wollastonite-type calcium metagermanate, substitutional Te impurity at the Ge site (site 2 of 3), 1/6 substitution
functional: r2SCAN+rVV10
energy of substitution: 2.78 eV

KNa<sub>2</sub>CrO<sub>4</sub> (I-42m, No. 121), substitutional Rb impurity at the K site, 1/4 substitution
functional: PBEsol
energy of substitution: 0.05 eV

HfZrZn<sub>4</sub> (F-43m, No. 216), substitutional Ti impurity at the Hf site, 1/4 substitution
functional: PBEsol
energy of substitution: -0.13 eV

Ni<sub>3</sub>AuInBi (P3m1, No. 156), substitutional Cd impurity at the In site, 1/6 substitution
functional: PET-OMAD-S (machine-learned potential)
energy of substitution: 0.21 eV

IrSnSe (P21/c), In substituting for Sn, 1 in 12
functional: PBEsol
energy of substitution: 0.82 eV

ScZrRuCo (F-43m), Pd substituting for Co, 1 in 8
functional: PET-OMat-S (machine-learned potential)
energy of substitution: -0.72 eV

CdBr<sub>2</sub> (cadmium bromide), substitutional Tl impurity at the Cd site in a sheet, 1/12 substitution
functional: r2SCAN
energy of substitution: 1.55 eV

YFeGe (I4/mmm, No. 139), substitutional Zn impurity at the Ge site, 1/10 substitution
functional: r2SCAN
remark: doubtful: it relaxed to a cell whose proportions differ from the given one's by over 8%
energy of substitution: 1.50 eV

NbWCr<sub>2</sub> (P4/mmm, No. 123), substitutional Mo impurity at the W site, 1/8 substitution
functional: r2SCAN+SOC
remark: doubtful: it includes the strain energy of another functional's geometry
energy of substitution: 0.07 eV

hawleyite (cadmium sulfide), substitutional As impurity at the S site, 1/16 substitution
functional: PET-OMAD-S+D3(BJ) (machine-learned potential)
energy of substitution: 2.46 eV

MgZnSn<sub>2</sub>As<sub>4</sub> (I-4, No. 82), substitutional Ga impurity at the Mg site, 1/5 substitution
functional: r2SCAN
energy of substitution: 1.19 eV

Ba<sub>2</sub>BiTaO<sub>6</sub> (R-3, No. 148), substitutional Sb impurity at the Bi site, 1/4 substitution
functional: r2SCAN
energy of substitution: -0.04 eV

Pd20Te7 (R-3), Bi substituting for Pd (site 3 of 4), 1 in 20
functional: PET-MAD-S 1.6 (machine-learned potential)
energy of substitution: 1.07 eV

TaCuAl<sub>6</sub> (P4/mmm, No. 123), substitutional Mn impurity at the Cu site, 1/4 substitution
functional: MACE-MPA-0 (machine-learned potential)
energy of substitution: -1.21 eV

Hf<sub>2</sub>Zr<sub>2</sub>VS<sub>10</sub> (P3m1, No. 156), substitutional Cl impurity at the S site (site 2 of 10), 1/30 substitution
functional: MACE-MPA-0+D3(BJ) (machine-learned potential)
energy of substitution: -0.97 eV

NbMo<sub>7</sub> (P4/mmm, No. 123), substitutional Ti impurity at the Mo site (site 1 of 4), 1/28 substitution
functional: PBEsol
energy of substitution: -0.70 eV

C15 TiCo2 (Fd-3m), Ge substituting for Co, 1 in 16
functional: r2SCAN+rVV10
energy of substitution: -1.12 eV

A15 Cr<sub>3</sub>Ge, substitutional Co impurity at the Ge site, 1/8 substitution
functional: PBEsol
energy of substitution: 0.88 eV

FeCo<sub>2</sub>NiB<sub>4</sub> (Pm, No. 6), substitutional C impurity at the B site (site 3 of 4), 1/16 substitution
functional: r2SCAN
energy of substitution: 2.21 eV

Ti6VRh5 (C2/m), Au substituting for Rh (next to 4 Rh, 8 Ti and 2 V), 1 in 15
functional: mBEEF
remark: doubtful: it includes the strain energy of another functional's geometry
energy of substitution: 1.29 eV

LaInF<sub>6</sub> (Fm-3m, No. 225), substitutional Cl impurity at the F site, 1/24 substitution
functional: r2SCAN
energy of substitution: 2.14 eV

RbScTe<sub>2</sub> (R3m, No. 160), substitutional S impurity at the Te site (site 2 of 2), 1/14 substitution
functional: PBEsol
energy of substitution: -0.77 eV

Nb<sub>3</sub>Mn<sub>2</sub>Ru (P4/mmm, No. 123), substitutional W impurity at the Nb site (next to 8 Mn and 6 Nb), 1/12 substitution
functional: r2SCAN
energy of substitution: 0.78 eV

Sr2CaSnTe4 (P2/m), Pb substituting for Sn, 1 in 4
functional: r2SCAN
energy of substitution: -0.62 eV